Calculated properties

Calculations on a C atom (bonded to 4 C) of intact adsorbed tBuCOOH on Ru(0001) (clean surface) (coverage 0.99 per nm²) with r2SCAN ΔSCF on r2SCAN+rVV10 geometries (remark: not checked against measurements) yield an initial-state part of the C 1s shift (relative to C bonded to 4 C in gaseous tBuCOOH, after adding the adsorbate-free surface's work function) of 1.15 eV.
Calculations on a C atom (bonded to 3 H and O; C-O 1.40 Å; one of 2 alike) of intact adsorbed Hf(OMe)4 on Mo(110)-(2×1) with 0.5 ML of O in threefold hollow sites (coverage 0.89 per nm²) with r2SCAN ΔSCF on r2SCAN+rVV10 geometries (remark: not checked against measurements) yield an initial-state part of the C 1s shift (relative to C bonded to 3 H and O in gaseous Hf(OMe)4, after adding the adsorbate-free surface's work function) of 0.88 eV.